Task: estimate the PBEsol ΔSCF on r²SCAN+rVV10 geometries result for a surface Hf atom (bonded to 4 O and 2 F, and to O of the adsorbate; 0.9 Å below the adsorbate-free surface's top heavy atom) beside intact adsorbed MoO2Cl2 on fluorinated monoclinic HfO2(001) surface with 7.6 bridging F atoms per nm² (θ = 0.95 nm⁻²) (remark: its lab check passed, but had no case like this; one of several forms of this termination; the surface is metastable, as it has a lower form; partly dissociated, with a bond stretched by over 18%; less sure for a transition metal in a compound).
Answer: core-level Hf 4f7/2 binding-energy shift (relative to the substrate's own line) 0.09 eV